Computed values

Y₃MgC (space group Pm-3m) by MACE-MPA-0 (machine-learned potential) → E_f -0.24 eV atom⁻¹